Computed values

* zinc-blende beryllium telluride, Ge$_{Te}$, 1 in 27: LDA (remark: doubtful: it includes the strain energy of another functional's geometry) ΔE$_{sub}$ 3.2 eV
* trigonal Zr$_{3}$TiSeTe$_{7}$ (space group P3m1), neutral V$_{Te}$ (site 4 of 7), 36-atom cell: r²SCAN+D3(BJ)-ATM D(E) averaged from about 0.4 eV below to about 0.4 eV above E$_{F}$ 0.490 states/eV per atom
* monoclinic SnSbTe$_{3}$ (space group P2$_{1}$/m), Si$_{Sb}$, 1 in 8: LDA (remark: doubtful: it includes the strain energy of another functional's geometry) ΔE$_{sub}$ 0.6 eV
* monoclinic europium(II) iodide: PBEsol magnetization M 2.3 μB per atom
* Ga6Te3SeS2 (space group Cm), sheet, 1 layer: r²SCAN+rVV10+SOC (remark: doubtful) ionization potential (IP) 5.3 eV
* cubic Mg$_{3}$Co$_{4}$Si$_{4}$ (space group I$\bar{4}$3m): r²SCAN D(E) averaged from about 0.4 eV below to about 0.4 eV above E$_{F}$ 0.406 states/eV per atom
* ScTa2Ga4, (101) film, about 13 Å thick (on the ordered crystal's own axes), with In for the outermost Ga: PBEsol D(E) averaged from about 0.2 eV below to about 0.2 eV above E$_{F}$ 0.679 states/eV per atom
* tetragonal Mg$_{3}$ScNi$_{4}$ (space group P4/mmm): MS-B86bl (remark: doubtful: the average over energy may be far from the value at the Fermi level itself, and can even change the other way) D(E) averaged from about 0.4 eV below to about 0.4 eV above E$_{F}$ 0.532 states/eV per atom
* monoclinic CaMg$_{11}$Pd (space group C2/m), neutral V$_{Ca}$, 52-atom cell, from the pure elements: SevenNet-l3i5 (machine-learned potential) E$_{f}$ 1.8 eV
* orthorhombic Ti$_{4}$C$_{3}$O (space group Cmmm): r²SCAN a 6.120 Å, unit-cell edge length b 8.618 Å, cell parameter along the c axis 3.039 Å
* tetragonal Y$_{2}$Au$_{3}$AgGa$_{4}$ (space group P$\bar{4}$m2): r²SCAN D(E) averaged from about 0.4 eV below to about 0.4 eV above E$_{F}$ 0.429 states/eV per atom
* orthorhombic TiTaMo$_{2}$(001) surface (space group Cmcm), 9.0 Å film: LDA WF 4.8 eV
* orthorhombic ordered AgCl$_{0.5}$Br$_{0.5}$(100) surface (space group Fmm2), 11.2 Å film: r²SCAN ionization potential (IP) 6.4 eV
* trigonal Ba$_{2}$SrS$_{3}$(10$\bar{1}$0) surface (space group P$\bar{3}$m1), 15.2 Å film: PBEsol ionization potential (IP) 3.7 eV
* tetragonal Ag$_{3}$PSe$_{4}$ (space group I$\bar{4}$2m): PBEsol optical absorption threshold at 10 per micron 1.184 eV, reflectivity at 589 nm 30.59 %, RI at 589 nm 3.303, extinction coefficient k at 589 nm 0.720, RI at 193 nm 1.885, extinction coefficient k at 193 nm 1.501
* D022 VPt3 (space group I4/mmm), Cu substituting for V, 1 in 8: PBEsol D(E) averaged from about 0.4 eV below to about 0.4 eV above E$_{F}$ 0.968 states/eV per atom